Simulation summary

compound	symmetry	method	remark	ΔE relative to the Imm2 configuration [meV per atom]
TiTaNbN3	C2/m, no. 12	revPBE	doubtful: it includes the strain energy of another functional's geometry	2.017